crystal	case	theory	remark	site-averaged Ge 2p XPS binding energy shift from the mean peak position inside the Ge (initial-state approximation) [eV]	minimum Ge 2p binding energy shift without final-state screening, measured from the average line inside the germanium [eV]	max. initial-state Ge 2p BE shift (vs. mean BE in the Ge interior) [eV]
GeO2 on Ge(001)	model's 3 Ge atoms bonded to three O and one Ge in the Ge in a stack	PBEsol on HSE06 geometries	atoms' shifts narrowly missed their lab check; one small model of the interface	0.10	-0.03	0.23